Compound & Symmetry & Theory & Remark & Density of states within about 0.2 eV of the Fermi level [states/eV per atom] \\
\hline
Cr4MoN5 & No. 166 & DFT (PBE) & doubtful & 0.864 \\